First-principles data

formula, case, functional, remark, result
monoclinic HfO2, "N_O, on O bonded to 3 Hf at 2.08 Å on average, magnetization 1 μB per cell at charge +6 and 0 μB per cell at charge +5, not the lowest-energy form at charge +5", HISS, "it has rearranged away from the named sites; an unsure charge correction; other motions may carry the capture; such barriers missed their lab check, and real ones can be far lower", "activation barrier for capture of an electron at charge +6, Marcus model 1.86 eV"
β-Si3N4, "Ag_Si, net spin moment: 2 μB for charge -1, 1 μB for charge -2", HSE06, "such barriers missed their lab check, and real ones can be far lower", hole capture barrier from Marcus theory (initial charge state -2) 0.73 eV
α-quartz SiO2, "Ir_Si, M_tot = 2 μ_B at q = +1, M_tot = 3 μ_B at q = 0, metastable state at q = +1", r²SCAN, "such barriers missed their lab check, and real ones can be far lower", hole capture barrier from Marcus theory (initial charge state 0) 0.00 eV
4H-SiC, "Ni_Si, Si_h site, net magnetic moment 2 μB when the charge is 0 and 3 μB when it is -1", HSE06, "such barriers missed their lab check, and real ones can be far lower", hole capture barrier from Marcus theory (initial charge state -1) 0.28 eV